Within HSE06 with independent particles, at long wavelengths, MoO3 (space group I23) (wavelength: 193) is found to have a long-wave refractive index by independent particles on HSE06's bands of 2.29 and a long-wave birefringence by independent particles on HSE06's bands of 0.000. As measured, MoO3 (Pnma) has a refractive index of 2.3.